According to DFT-PBE, Ag3As (space group P63/mmc) has a volume of 19.7 Å³/atom.

At the DFT-PBEsol level, GaAlO3 (space group Cm) (-2% uniaxial strain along [001]) shows a volume of 9.9 Å³/atom.